{"formula": "Ti4HfC4", "sg": "#87", "xc": "MACE-MPA-0 (machine-learned potential)", "bulk modulus [GPa]": 225}
{"formula": "Ta3NbMo2C6", "sg": "#156", "xc": "PBEsol", "formation energy [eV per atom]": -0.42}
{"formula": "Mg6SSe2Te3", "sg": "#6", "xc": "AM05", "remark": "doubtful: it includes the strain energy of another functional's geometry", "formation energy [eV per atom]": -1.00}
{"formula": "SnSi3Ge6", "sg": "#8", "case": "sheared by +3.38% between the [010] and [100] axes", "xc": "GFN1-xTB (tight binding)", "lowest optical phonon at the zone centre (negative if imaginary) [cm⁻¹]": 38.73}
{"formula": "ScNaSSe", "sg": "R3m", "xc": "SevenNet-l3i5 (machine-learned potential)", "remark": "doubtful: the cell is unstable against strain in DFT", "elastic constant C11 [GPa]": 76.00, "elastic constant C12 [GPa]": 28.57, "elastic constant C13 [GPa]": 23.93, "elastic constant C33 [GPa]": 97.31, "elastic constant C44 [GPa]": -18.11}
{"formula": "Cd2SiSeS3", "sg": "#1", "xc": "PET-OMAD-S (machine-learned potential)", "remark": "without LO-TO splitting", "highest zone-center phonon [cm⁻¹]": 505}
{"formula": "Ti2Bi5Se12", "sg": "#12", "xc": "PBEsol", "lowest optical phonon at the zone centre (negative if imaginary) [cm⁻¹]": 21.33}
{"formula": "WMo2STe3Se2", "sg": "#8", "case": "(001) biaxial strain, ε = +1.5%", "xc": "r²SCAN+rVV10", "remark": "without LO-TO splitting", "highest zone-center phonon [cm⁻¹]": 369}
{"formula": "BaLaGa2O6", "sg": "#225", "xc": "SevenNet-l3i5 (machine-learned potential)", "formation energy [eV per atom]": -2.26}
{"formula": "Be2Si2PSb3", "sg": "#5", "xc": "PBEsol", "remark": "doubtful", "static dielectric constant": 14.0}
{"formula": "BaYCuS3", "sg": "Cmcm", "case": "+1.12% shear strain between [001] and [010]", "xc": "HSE06", "calculated band gap [eV]": 2.15}
{"formula": "Ti3InB4", "sg": "Pmmm", "xc": "PBEsol", "remark": "without LO-TO splitting", "highest zone-center phonon [cm⁻¹]": 895}
{"formula": "Cs2Hg3Hf2S8", "sg": "#2", "xc": "r²SCAN+rVV10", "electron effective mass [electron masses]": 0.53}
{"formula": "NbTi3", "sg": "#139", "xc": "OFR2", "volume [Å³ per atom]": 17.2}
{"formula": "zincblende SiGe", "case": "biaxially strained by +3.6% in the (111) plane, cell otherwise fixed", "xc": "LC-ωPBE", "calculated smallest direct gap [eV]": 6.804, "energy relative to the unstrained cell [meV/atom]": 41.69, "mean in-plane stress, positive in tension [GPa]": 8.863}
{"formula": "Mg4AuCu", "sg": "#97", "xc": "LDA", "lowest optical phonon at the zone centre (negative if imaginary) [cm⁻¹]": 116.1}
{"formula": "tetragonal PtS", "case": "(110) biaxial strain, ε = -2.4%", "xc": "HSE06", "strain normal to the (110) plane [%]": 3.945}
{"formula": "HfIrCu2", "sg": "P4/mmm", "xc": "r2SCAN", "formation energy [eV per atom]": -0.34}
{"formula": "RbKSb2S4", "sg": "#5", "case": "(001) biaxial strain, ε = -0.8%", "xc": "PET-OMat-S+D3(BJ) (machine-learned potential)", "remark": "without LO-TO splitting", "highest zone-center phonon [cm⁻¹]": 325}
{"formula": "CsClF6", "sg": "R-3", "case": "-0.8% biaxial strain in the (0001) plane", "xc": "SevenNet-l3i5 (machine-learned potential)", "energy relative to the unstrained cell [meV/atom]": 0.129, "mean in-plane stress, positive in tension [GPa]": -0.138}
{"formula": "Sc3InN4", "sg": "Pm-3m", "case": "at 2.5 GPa", "xc": "HSE12s", "calculated band gap [eV]": 1.52}
{"formula": "MgZnSe2", "sg": "#122", "xc": "MS2", "calculated band gap [eV]": 2.51}
{"formula": "ThTeF2", "sg": "#59", "xc": "PBEsol", "elastic Debye temperature [K]": 267.6}
{"formula": "Mg2InNbO6", "sg": "#146", "xc": "r2SCAN", "elastic constant C13 [GPa]": 96.63, "elastic constant C33 [GPa]": 263.1, "elastic constant C44 [GPa]": 77.88, "Poisson's ratio (Hill average)": 0.286, "longitudinal speed of sound in a polycrystal [km/s]": 7.250, "transverse speed of sound in a polycrystal [km/s]": 3.972}
{"formula": "CdI2-type SiS2", "sg": "#164", "case": "uniaxial ε_[11-20] = +2.25%, ε_⊥ = 0", "xc": "PBEsol+D3", "lowest optical phonon at the zone centre (negative if imaginary) [cm⁻¹]": 232.0}
{"formula": "GeSi3", "sg": "C2/m", "xc": "PBEsol", "lowest optical phonon at the zone centre (negative if imaginary) [cm⁻¹]": 88.50}
{"formula": "B2 NiMn", "sg": "#221", "case": "uniaxial strain ∥ [110]: -1.6%", "xc": "PBEsol+DMFT", "largest lasting moment of a d shell in the paramagnet [μB]": 3.626, "largest instantaneous moment of a d shell [μB]": 3.760}
{"formula": "Mg4HgO5", "sg": "#12", "xc": "WC", "remark": "doubtful: it includes the strain energy of another functional's geometry", "formation energy [eV per atom]": -2.20}
{"formula": "Au5Sn", "sg": "#155", "xc": "HSE12", "density of states within about 0.2 eV of the Fermi level [states/eV per atom]": 0.202}
{"formula": "BaCa2LaNi", "sg": "P4/mmm", "xc": "MACE-MPA-0 (machine-learned potential)", "bulk modulus [GPa]": 23}
{"formula": "In2Al2N3Sb", "sg": "Cm", "xc": "PBEsol", "remark": "without LO-TO splitting", "highest zone-center phonon [cm⁻¹]": 790}
{"formula": "Mg4LaY", "sg": "#216", "xc": "rSCAN", "density of states within about 0.2 eV of the Fermi level [states/eV per atom]": 0.938}